{"compound": "uncovered (-111) face of HfO₂ in the monoclinic phase", "system": "one impact of a neutral 50 eV Ne atom, incident along the normal, aimed at a point 0.1 Å from the highest Hf atom, on a line that passes 1.69 Å from O at the top and 0.10 Å from Hf 0.9 Å below the top, slab at 0 K, depths below the host's highest atom, negative above it", "method": "r2SCAN molecular dynamics", "remark": "the pseudopotentials make the closest collision's repulsion too high; one trajectory, not a mean", "instantaneous penetration depth of the projectile at 0.6 fs [Å]": -3.02, "instantaneous penetration depth of the projectile at 3.6 fs [Å]": -2.37, "instantaneous penetration depth of the projectile at 6.5 fs [Å]": -1.72, "instantaneous penetration depth of the projectile at 9.5 fs [Å]": -1.07, "instantaneous penetration depth of the projectile at 12.7 fs [Å]": -0.43, "instantaneous penetration depth of the projectile at 14.7 fs [Å]": -0.22}
{"compound": "bare W(110) slab", "system": "one impact of a neutral 15 eV Ar atom, incident perpendicular to a 0 K slab, targeted 0.1 Å from the middle of the widest opening between the top atoms, undeflected path passing 1.57 Å from one top W atom and 1.73 Å from another, depths positive below and negative above the uppermost host atom", "method": "r2SCAN molecular dynamics", "remark": "one trajectory, not a mean", "instantaneous penetration depth of the projectile at 1.3 fs [Å]": -3.99, "instantaneous penetration depth of the projectile at 8.9 fs [Å]": -3.34, "instantaneous penetration depth of the projectile at 16.6 fs [Å]": -2.69, "instantaneous penetration depth of the projectile at 24.5 fs [Å]": -2.04, "instantaneous penetration depth of the projectile at 33 fs [Å]": -1.40, "instantaneous penetration depth of the projectile at 44.5 fs [Å]": -0.85}
{"compound": "Cl-passivated 2×1 Si(100) surface with each dimer atom capped by a single Cl", "system": "one impact of a neutral 50 eV Ar atom, incident along the normal, on a line that passes 0.51 Å from Cl 1.9 Å above the top and 0.27 Å from Si at the top, slab at 0 K, depths below the host's highest atom, negative above it", "method": "r2SCAN molecular dynamics", "remark": "one trajectory, not a mean", "instantaneous penetration depth of the projectile at 37.6 fs [Å]": -2.22, "instantaneous penetration depth of the projectile at 62.5 fs [Å]": -1.67, "instantaneous penetration depth of the projectile at 142.2 fs [Å]": -1.64, "instantaneous penetration depth of the projectile at 208.2 fs [Å]": -3.15, "instantaneous penetration depth of the projectile at 250.2 fs [Å]": -4.25}
{"compound": "bare Pt(111) slab", "system": "one impact of a neutral 14.3 eV Xe atom, 45° off-normal incidence, aimed along a line 1.71 Å from one top-layer Pt atom and 0.47 Å from another, substrate temperature 0 K, depths relative to the highest substrate atom, negative above it", "method": "r2SCAN molecular dynamics", "remark": "one trajectory, not a mean", "instantaneous penetration depth of the projectile at 245.1 fs [Å]": -4.64}
{"compound": "rearranged form of amorphous SiO2 with F", "system": "one impact of a neutral 25 eV Ar atom, incident along the normal, aimed at a point 0.1 Å from the middle of the widest gap between the top atoms, on a line that passes 1.84 Å from F 0.5 Å below the top and 1.56 Å from O 1.2 Å below the top, slab at 0 K, depths below the host's highest atom, negative above it", "method": "r2SCAN molecular dynamics", "remark": "one trajectory, not a mean; a learned potential made the glass", "instantaneous penetration depth of the projectile at 1.2 fs [Å]": -2.16, "instantaneous penetration depth of the projectile at 7.1 fs [Å]": -1.51, "instantaneous penetration depth of the projectile at 13 fs [Å]": -0.87, "instantaneous penetration depth of the projectile at 19.2 fs [Å]": -0.22, "instantaneous penetration depth of the projectile at 25.8 fs [Å]": 0.42, "instantaneous penetration depth of the projectile at 32.8 fs [Å]": 1.03}
{"compound": "bare Cu(111) slab", "system": "one impact of a neutral 75 eV Ar atom, normal incidence, aimed 0.1 Å from the topmost Cu atom, impact parameters 0.10 Å to top-layer Cu and 1.36 Å to Cu lying 2.1 Å below the top, slab temperature 0 K, depth measured from the topmost host atom (negative above it)", "method": "r2SCAN molecular dynamics", "remark": "the pseudopotentials make the closest collision's repulsion too high; one trajectory, not a mean", "instantaneous penetration depth of the projectile at 0.7 fs [Å]": -3.97, "instantaneous penetration depth of the projectile at 4.1 fs [Å]": -3.32, "instantaneous penetration depth of the projectile at 7.5 fs [Å]": -2.67, "instantaneous penetration depth of the projectile at 10.9 fs [Å]": -2.02, "instantaneous penetration depth of the projectile at 14.5 fs [Å]": -1.38, "instantaneous penetration depth of the projectile at 17 fs [Å]": -1.03}
{"compound": "bare Mo(110) slab", "system": "one impact of a neutral 15 eV Ar atom, incident perpendicular to a 0 K slab, targeted 0.1 Å from the middle of the widest opening between the top atoms, undeflected path passing 1.56 Å from one top Mo atom and 1.72 Å from another, depths positive below and negative above the uppermost host atom", "method": "r2SCAN molecular dynamics", "remark": "one trajectory, not a mean", "instantaneous penetration depth of the projectile at 1.3 fs [Å]": -3.94, "instantaneous penetration depth of the projectile at 8.9 fs [Å]": -3.29, "instantaneous penetration depth of the projectile at 16.6 fs [Å]": -2.64, "instantaneous penetration depth of the projectile at 24.4 fs [Å]": -1.99, "instantaneous penetration depth of the projectile at 32.9 fs [Å]": -1.35, "instantaneous penetration depth of the projectile at 41.6 fs [Å]": -0.86}
{"compound": "C(0001) (graphite)", "system": "one impact of a neutral 14 eV Ar atom, 60° off-normal incidence, aimed along a line 1.42 Å from one top-layer C atom and 1.17 Å from another, substrate temperature 0 K, depths relative to the highest substrate atom, negative above it", "method": "r2SCAN molecular dynamics", "remark": "one trajectory, not a mean", "instantaneous penetration depth of the projectile at 1.3 fs [Å]": -3.40, "instantaneous penetration depth of the projectile at 9.2 fs [Å]": -3.07, "instantaneous penetration depth of the projectile at 17.1 fs [Å]": -2.75, "instantaneous penetration depth of the projectile at 25.1 fs [Å]": -2.44, "instantaneous penetration depth of the projectile at 33.3 fs [Å]": -2.17, "instantaneous penetration depth of the projectile at 42 fs [Å]": -1.97}
{"compound": "single-layer MoS₂", "system": "one impact of a neutral 5 eV H atom, θ = 0° from the surface normal, impact parameters b_1 = 1.44 Å and b_2 = 1.89 Å (both top-layer S), T_slab = 0 K, depth = 0 at the topmost host atom, negative above", "method": "r2SCAN molecular dynamics", "remark": "one trajectory, not a mean", "instantaneous penetration depth of the projectile at 12.7 fs [Å]": 1.11, "instantaneous penetration depth of the projectile at 16.8 fs [Å]": 2.30, "instantaneous penetration depth of the projectile at 21.1 fs [Å]": 3.46, "instantaneous penetration depth of the projectile at 27.1 fs [Å]": 5.18, "instantaneous penetration depth of the projectile at 31.2 fs [Å]": 6.32}
{"compound": "rearranged amorphous Si₃N₄ with NH₂ and NH groups", "system": "one impact of a neutral 15 eV Ar atom, incident along the normal, aimed at a point 0.1 Å from the highest Si atom, on a line that passes 0.60 Å from H 0.7 Å above the top and 0.66 Å from N at the top, slab at 0 K, depths below the host's highest atom, negative above it", "method": "r2SCAN molecular dynamics", "remark": "one trajectory, not a mean; a learned potential made the glass", "instantaneous penetration depth of the projectile at 1.3 fs [Å]": -3.67, "instantaneous penetration depth of the projectile at 8.8 fs [Å]": -3.03, "instantaneous penetration depth of the projectile at 16.3 fs [Å]": -2.40, "instantaneous penetration depth of the projectile at 24.8 fs [Å]": -1.75, "instantaneous penetration depth of the projectile at 29 fs [Å]": -1.48, "instantaneous penetration depth of the projectile at 36.1 fs [Å]": -1.12}